Calculated properties

reaction Rh(cod)(Cp)* + O* → Rh(cyclo[CCHCHCHCH])(cod)* + OH* on Rh(111) precovered with 5.1 O per nm², 1.57 nm² cell, cod: 1,5-cyclooctadiene | harmonic transition-state theory on rev-vdW-DF2 (remark: this method missed its lab check on clean surfaces' barriers; the barrier may be too high, as the path starts above the reactants' lowest state; a lower path, on which other bonds change too, may exist; may be too fast, as any rise to the separated fragments isn't counted) | log10 of the forward rate constant in s⁻¹ at 200 °C, per site at unit coverages: 0.0 | log10 of the forward rate constant in s⁻¹ at 300 °C, per site at unit coverages: 2.2 | log10 of the forward rate constant in s⁻¹ at 400 °C, per site at unit coverages: 3.8
decomposition of surface-bound CH2C(C)C(CH)CH2 to surface-bound CH2C(C)C(C)CH2 and hydrogen adatom on Ru(10-15) | harmonic transition-state theory on RPBE//rev-vdW-DF2 | log10 of the forward rate constant in s⁻¹ at 200 °C: 9.8 | log10 of the forward rate constant in s⁻¹ at 300 °C: 10.5 | log10 of the forward rate constant in s⁻¹ at 400 °C: 10.9 | 300 °C reverse rate constant per site at unit coverages, log10(k/s⁻¹): 5.7
the reaction Mo(CH3C(O)CC(CH3)O)(acac)2* → Mo(acac)2* + CH3C(O)CC(CH3)O* on Mo(110), acac: acetylacetonate | harmonic transition-state theory on optB88-vdW//rev-vdW-DF2 (remark: the same calculation in rev-vdW-DF2 missed its lab check on barriers) | log10 of the forward rate constant in s⁻¹ at 200 °C: 6.6 | log10 of the forward rate constant in s⁻¹ at 300 °C: 7.8 | log10 of the forward rate constant in s⁻¹ at 400 °C: 8.6 | 300 °C reverse rate constant per site at unit coverages, log10(k/s⁻¹): -3.4
dissociation step *SiCl2CH3 → *CH3 + *SiCl2 on the (111) facet of Cu | harmonic transition-state theory on RPBE//rev-vdW-DF2 | log10 of the forward rate constant in s⁻¹ at 200 °C: -1.6 | log10 of the forward rate constant in s⁻¹ at 300 °C: 0.8 | log10 of the forward rate constant in s⁻¹ at 400 °C: 2.6 | 300 °C reverse rate constant per site at unit coverages, log10(k/s⁻¹): 8.9
the reaction CH3CH2CH2C* → CH3CH2CHC* + H* on Ir(211) | harmonic transition-state theory on r²SCAN+rVV10//rev-vdW-DF2 (remark: the same calculation in rev-vdW-DF2 missed its lab check on barriers) | log10 of the forward rate constant in s⁻¹ at 200 °C: 9.9 | log10 of the forward rate constant in s⁻¹ at 300 °C: 10.5 | log10 of the forward rate constant in s⁻¹ at 400 °C: 10.9 | 300 °C reverse rate constant per site at unit coverages, log10(k/s⁻¹): 5.6
surface decomposition of SiBr3Cl* to SiBr2Cl* + Br* on the Si termination of TiSi2(111) in the C54 phase | harmonic transition-state theory on r²SCAN+rVV10//rev-vdW-DF2 (remark: the same calculation in rev-vdW-DF2 missed its lab check on barriers) | log10 of the forward rate constant in s⁻¹ at 200 °C: 7.5 | log10 of the forward rate constant in s⁻¹ at 300 °C: 8.4 | log10 of the forward rate constant in s⁻¹ at 400 °C: 9.1 | 300 °C reverse rate constant per site at unit coverages, log10(k/s⁻¹): 0.1 | log10 of the reactive sticking coefficient at 300 °C: -4.8
reaction PH* → H* + P* on Mo/N-terminated β-Mo2N(001) | harmonic transition-state theory on r²SCAN+rVV10//rev-vdW-DF2 (remark: the same calculation in rev-vdW-DF2 missed its lab check on barriers; the program warned about an electronic state; the saddle is mainly another motion than the bond's breaking) | log10 of the forward rate constant in s⁻¹ at 200 °C: 10.3 | log10 of the forward rate constant in s⁻¹ at 300 °C: 10.8 | log10 of the forward rate constant in s⁻¹ at 400 °C: 11.1
surface reaction CH3CCHCCH3_ads → CH3CCHCCH2_ads + H_ads on RhAl(110), Al/Rh termination | harmonic transition-state theory on RPBE//rev-vdW-DF2 | log10 of the forward rate constant in s⁻¹ at 200 °C: 4.3 | log10 of the forward rate constant in s⁻¹ at 300 °C: 5.5 | log10 of the forward rate constant in s⁻¹ at 400 °C: 6.4 | 300 °C reverse rate constant per site at unit coverages, log10(k/s⁻¹): 7.8